Computed values

bare Ru(0001) slab, HfCl4 adsorbed on a full inhibitor layer of methanesulfonic acid (bound by MeSO3H → CH3SO3* + ½ H2; 5.7 per nm²), less one molecule per cell,, surface cell area 1.57 nm²
functional: r2SCAN+rVV10
remark: a better pose may have been missed; the inhibitors move aside, over an unknown barrier
d_min(Hf_molecule–O_inhibitor): 2.08 Å
height of the precursor Hf atom above the topmost heavy atom of the undisturbed layer: 1.4 Å
Bader net charge of the adsorbate: -0.11 e

OH-terminated amorphous SiO2 (4.1 OH nm⁻²), HfCl4 adsorbed on a full inhibitor layer of butyltrihydroxysilane (bound by Si(nBu)(OH)3 + H* → SiC4H11O2* + H2O; 2.8 per nm²), surface cell area 1.45 nm²
functional: r2SCAN+rVV10
remark: one patch of a glass that a learned potential made; the slab has a lower form
d_min(Hf_molecule–O_inhibitor): 2.27 Å
height of the precursor Hf atom above the topmost heavy atom of the undisturbed layer: -0.8 Å
Bader net charge of the adsorbate: -0.09 e